{"formula": "4H-SiC", "case": "silicon-vacancy-assisted migration of silicon-site tellurium, path: the lowest for long-range travel within one plane, charge +1", "xc": "r²SCAN", "remark": "not checked against measurements", "migration energy barrier [eV]": 5.64}
{"formula": "ligand exchange reaction [Ga(H2O)6]³⁺ + CH3O3S⁻ → [Ga(CH3O3S)(H2O)5]²⁺ + H2O in water", "case": "ligand, in any protonation state: methanesulfonate", "xc": "r2SCAN-D4/SMD//B3LYP-D4 with no outer waters", "remark": "the same calculation in ωB97M-V/SMD missed its lab check; the method's mean absolute error on like measurements is 8.8 log units", "log stability constant (log₁₀ K) at 25 °C": 5.1}
{"formula": "clean (110)-oriented RuAl surface", "case": "C atom (bonded to 2 H and 2 C; one of 2 alike) of intact adsorbed tricarbonyl(1,3-cyclohexadiene)ruthenium, surface concentration Γ = 1.00 nm⁻²", "xc": "r2SCAN ΔSCF on r2SCAN+rVV10 geometries", "remark": "not checked against measurements", "initial-state part of the C 1s shift (relative to C bonded to 2 H and 2 C in gaseous Ru(chd)(CO)3, after adding the adsorbate-free surface's work function) [eV]": 0.31}
{"formula": "aqueous conversion of [Y(H3SiO4)(H2O)7]²⁺ (dodecahedral, singlet, ligand bound by 1 O, protonated at O ×3) to [Y(H3SiO4)(H2O)6]²⁺ (capped trigonal prismatic, singlet, ligand bound by 1 O, protonated at O ×3)", "case": "balanced by liquid water; ligand, in any protonation state: silicate", "xc": "LC-ωPBE-D3(BJ)/SMD//B3LYP-D4 with no outer waters", "remark": "not checked against measurements", "standard ΔG at 25 °C [kJ mol⁻¹]": 1.4}